optB88-vdW//rev-vdW-DF2 run on RuOF3* on Ru(0001) (remark: the same calculation in rev-vdW-DF2 missed its lab check on binding energies) finished: harmonic Gibbs free energy of adsorption at 10 Pa and 200 °C = -3.10 eV, harmonic Gibbs free energy of adsorption at 10 Pa and 300 °C = -2.80 eV, harmonic Gibbs free energy of adsorption at 10 Pa and 400 °C = -2.50 eV
r2SCAN+rVV10//rev-vdW-DF2 run on HCN* on the Mo/N-terminated β-Mo2N(001) surface (remark: the same calculation in rev-vdW-DF2 missed its lab check on binding energies) finished: harmonic Gibbs free energy of adsorption at 10 Pa and 200 °C = -1.35 eV, harmonic Gibbs free energy of adsorption at 10 Pa and 300 °C = -1.10 eV, harmonic Gibbs free energy of adsorption at 10 Pa and 400 °C = -0.84 eV
r2SCAN+rVV10//rev-vdW-DF2 run on Al(CH3CH(CH2)CH3)F2(ads) on gamma-TiAl(110) (Al-terminated) (remark: the same calculation in rev-vdW-DF2 missed its lab check on binding energies; the slab's lower magnetic state isn't used) finished: harmonic Gibbs free energy of adsorption at 10 Pa and 200 °C = -0.91 eV, harmonic Gibbs free energy of adsorption at 10 Pa and 300 °C = -0.63 eV, harmonic Gibbs free energy of adsorption at 10 Pa and 400 °C = -0.35 eV
RPBE//rev-vdW-DF2 run on MoHCp(CO)3 adsorbed on Mo(110) (remark: the same calculation in rev-vdW-DF2 missed its lab check on binding energies; some starts fell apart, so it may be short-lived) finished: harmonic Gibbs free energy of adsorption at 10 Pa and 200 °C = -1.33 eV, harmonic Gibbs free energy of adsorption at 10 Pa and 300 °C = -0.99 eV, harmonic Gibbs free energy of adsorption at 10 Pa and 400 °C = -0.65 eV